{"compound": "hydroxyl-covered monoclinic HfO2(-111) with OH densities of 2.3 nm⁻² (terminal) and 2.3 nm⁻² (bridging)", "system": "surface Hf atom (bonded to 6 O, and to O of the adsorbate; 1.6 Å below the adsorbate-free surface's top heavy atom) beside the adsorbed product of the step O-AlMeCl* + H2O → O-AlCl(OH)* + CH4 (earlier: AlMe2Cl monomer binds at O-H and loses Me as CH4), coverage 0.76 per nm²", "method": "r²SCAN on r²SCAN+rVV10 geometries", "remark": "the product may have lower forms", "Q_Bader of Hf (ground state) [e]": 2.67, "final-state partial charge on Hf from Bader analysis, including the charge of the core hole [e]": 2.81}